Formula & Space group & Case & Functional & Average DOS within approximately ±0.2 eV of the Fermi level [states/eV per atom] & Average band velocity magnitude at E$_{F}$ [10⁵ m/s] \\
\hline
orthorhombic LaPt & Cmcm, no. 63 & on the lattice of LaAu & PW91 & 0.758 & 5.290 \\
β-Zr & - & at 0.5 GPa & r2SCAN meta-GGA & 1.751 & 4.123 \\